Simulation summary

| crystal | symmetry | system | theory | remark | result |
|---|---|---|---|---|---|
| surface reaction CH2CO_ads → CH2_ads + CO_ads over Mo(110) | - | - | harmonic transition-state theory on rev-vdW-DF2 | this method missed its lab check on barriers | log10 of the forward rate constant in s⁻¹ (200 °C) 6.2; log10 of the forward rate constant in s⁻¹ (300 °C) 7.4; log10 of the forward rate constant in s⁻¹ (400 °C) 8.3; log10 of the backward rate constant in s⁻¹ (300 °C, per site at unit coverages) 4.5; log10 of the reaction probability per collision from the gas (300 °C) 0.0 |
| cubic Y2O3 | Ia-3 | Ge on Y's site next to N on O's site, charge +4, C1 symmetry, local vibrational mode: the 2nd highest of 4 found about its light atoms, an asymmetric O-N-O stretch | PBEsol at r2SCAN's lattice | its lab check passed, but had no case like this | harmonic wavenumber 690 cm-1 |
| monoclinic hafnium oxide | P21/c | C at an interstitial site, charge state +2 | r2SCAN meta-GGA | - | Bader charge of O (one atom 2.9 Å from the defect's centre) -1.35 e; Bader charge of Hf (mean over 2 atoms 2.9 Å from the defect's centre) 2.64 e; Bader charge of O (one atom 3.1 Å from the defect's centre) -1.35 e; Bader charge of O (mean over 2 atoms 3.2 Å from the defect's centre) -1.33 e; Bader charge of Hf (one atom 3.2 Å from the defect's centre) 2.65 e; Bader charge of Hf (one atom 3.3 Å from the defect's centre) 2.65 e |
| Co substitutional for Cu at the θ-CuAl2 (211) twin boundary | - | most stable solute configuration, Γ = 1/0.74 atoms/nm² | r2SCAN meta-GGA | - | shortest Co-Al distance from the solute 2.38 Å; shortest Co-Cu distance from the solute 2.45 Å; Bader charge of the Co solute -3.74 e; Voronoi volume of the Co solute 11.1 Å³ |
| 4H-silicon carbide | - | substitutional W on the Si site, 4H polytype, charge +1, spin 1/2, on the quasi-cubic site of Si, about Cs symmetry, nucleus: Si with 4 C at 1.88 to 1.91 Å, 3.17 Å from the atom with the most spin, mean of 2 alike | PBEsol on HSE06 geometries | - | net spin on the atom (in its Voronoi cell) 0.009 electrons |
| C54 titanium disilicide | Fddd | axes labelled so that c > b > a | LAK | not checked against measurements | ballistic conductance per area (across the (111) plane) 0.645 ×10¹⁵ S/m²; ballistic conductance per area (mean over all planes) 0.624 ×10¹⁵ S/m² |
| antipolar orthorhombic Pbca HfO2 with a strontium cation fraction of 6.25% and a compensating oxygen-vacancy concentration of 3.12% of O sites | - | 0 GPa, Hf30Sr2O62 quasirandom supercell, single configuration | r2SCAN meta-GGA | not checked against measurements | shortest edge of the pseudocubic cell 5.040 Å; middle edge of the pseudocubic cell 5.138 Å; longest edge of the pseudocubic cell 5.222 Å |
| short-circuited Ru(0001)/Hf0.5Zr0.5O2(111)/Ru(0001) capacitor with a polar Pca2_1 film | - | 6 cation planes thick, ordered alloy, hcp Ru strained to fit the film, abrupt single-domain model, polarization counted from cubic fluorite, with 1/4 O removed for each outermost cation at its top interface, at the bottom electrode | r2SCAN+rVV10 | this method missed its lab check; includes any change in the interface's bonding | change in the electron barrier on polarization switching (pointing away from the electrode minus toward it) -0.24 eV; change in the electron barrier on polarization switching (pointing away from the electrode minus toward it, scaled to a thick film) -0.22 eV; effective screening length -0.031 Å |